NiCaC [P4₂/mmc] (at the lattice parameters of CaNiN) was studied in hybrid DFT (HSE06), where its net magnetic moment equals 0.06 μB per atom. Sr₃BaSbBr₅ [Imm2] (-2.4% (010) biaxial strain, out-of-plane dimension fixed) was studied in r²SCAN+D4, where its mean electronic relative permittivity equals 3.990 and its long-wavelength refractive index (mean over directions) equals 1.997. CsClF₆ [R3̄m] (uniaxial [112̄0] strain of -1%) was studied in DFT (r2SCAN) (remark: without LO-TO splitting), where its highest zone-center phonon frequency equals 599 cm⁻¹. Within MN12-SX, AlInO₃ [R3m] (P = 3 GPa) is found to have a computed band gap of 3.47 eV. Within DFT (r2SCAN), InAg₂BS₄ [I4̄] (+1% equibiaxial strain in (001)) is found to have a lattice constant a of 5.716 Å, a lattice constant c of 9.957 Å, a density of 4.794 g/cm³, a mean distance to the nearest neighbour of 2.170 Å, a shortest distance from S to its first shell of neighbours of 1.942 Å and a longest distance from S to its first shell of neighbours of 1.942 Å. Within BEEF-vdW, Al₄CdP₄Se [R3m] is found to have a volume of 22.3 Å³ per atom. AuCu [Pmma] was studied in hybrid DFT (HSE06), where its computed band gap equals 0.00 eV. Within DFT (r2SCAN), Hf5Hg [P4/mmm] is found to have a lowest optical phonon at the zone centre (negative if imaginary) of 54.83 cm⁻¹. Within r²SCAN+D3(BJ), Lu2CCl2 [R-3m] (at 3 GPa) (remark: without LO-TO splitting) is found to have a highest zone-center phonon frequency of 575 cm⁻¹. Within MACE-MPA-0 (machine-learned potential), PdTa [Pmma] is found to have a volume of 16.2 Å³ per atom. WVGe₄ [C2/m] was studied in PBEsol+DMFT, where its largest lasting moment of a d shell in the paramagnet equals 0.261 μB, its largest instantaneous moment of a d shell equals 1.874 μB and its mass enhancement of the quasiparticles equals 1.181. Within hybrid DFT (HSE06), ZrTe₄ [P4/mcc] (at the lattice parameters of TiTe₄) is found to have a density of states within about 0.2 eV of the Fermi level of 0.179 states/eV per atom. Ba2AsPS6 [R3] was studied in rev-vdW-DF2, where its hole mass (harmonic mean over directions) equals 0.666 m_e. AuPd₂RhMg₄ [R3̄m] (uniaxial [0001] strain of +2%) was studied in hybrid DFT (HSE06), where its volume equals 16.1 Å³ per atom. Within hybrid DFT (HSE06), ordered Cs₀.₅Rb₀.₂₅K₀.₂₅I [Cmmm] is found to have a formation energy of -1.71 eV per atom. Within r²SCAN+rVV10, GaAlTe₃ [Cmc2₁] (remark: doubtful) is found to have a mean electron effective mass of 0.27 electron masses. Sc3TiBi2P2 [P3m1] was studied in hybrid DFT (HSE06), where its formation energy equals -1.12 eV per atom. Within DFT (PBEsol), CuAgLa₂ [Fm3̄m] is found to have an elastic constant C44 of 21.49 GPa, a Poisson's ratio (Hill average) of 0.379, a longitudinal speed of sound in a polycrystal of 3.280 km/s, a transverse speed of sound in a polycrystal of 1.446 km/s and an elastic Debye temperature of 165.3 K. Within r²SCAN+rVV10, Bi₂BaS₄ [R3̄m] is found to have a formation energy of -1.01 eV per atom. Within SCAN+rVV10, ZnIrMg [Imma] is found to have a density of states within about 0.2 eV of the Fermi level of 0.536 states/eV per atom. Within DFT (PBEsol), CuSi2P3 [Imm2] is found to have a formation energy of -0.23 eV per atom. Within Tersoff (force field), ordered Si₀.₁₂₅Ge₀.₈₇₅ [R3] is found to have a volume of 20.6 Å³ per atom. NiRu₂ [I4/mmm] was studied in r²SCAN-L, where its density of states within about 0.2 eV of the Fermi level equals 1.235 states/eV per atom and its mean Fermi velocity equals 3.701 10⁵ m/s. Within hybrid DFT (HSE06), ZrCaN₂ [R3̄m] is found to have a volume of 13.2 Å³ per atom.